First-principles data

TASK predicts that Mg2Ga2Se5 [P-3m1] has a m_e* of 0.20 m0.

DFT-PBEsol gives MgWO4 [P21/c] (remark: doubtful: two programs disagree under PBEsol) a m_e* of 2.80 m0.

DFT-r2SCAN gives ordered Al0.5In0.5F2 [C2/c] a m_e* of 0.77 m0.

DFT (LDA) gives In2Ga2Al3As7 (indium gallium aluminum arsenide) [R3m] (remark: doubtful: the gap is so narrow that the bands may be inverted) a m_e* of 0.04 m0.

PBEsol+D3 gives SrMgO2 (strontium magnesium oxide) [P3121] a m_e* of 0.37 m0.

GLLB-SC gives Hf2ZrN4 [C2/m] a m_e* of 0.62 m0.

rVV10 gives As1 Co2 O8 P1 [P-1] a m_e* of 1.05 m0.

DFT-HSE06 predicts that half-Heusler NbIrGe [F-43m] has a m_e* of 0.26 m0.

DFT-r2SCAN predicts that AgBiF4 (silver bismuth fluoride) [P4/mmm] has a m_e* of 0.50 m0.

MS0 predicts that magnesium niobate (MgNb2O6) [C2/m] (remark: doubtful) has a m_e* of 1.67 m0.

mBJ gives Be2Sn2P3As [C2] a m_e* of 0.36 m0.

DFT-HSE06 gives Hf1 Mg2 O1 S3 [Cm] (remark: doubtful) a m_e* of 1.57 m0.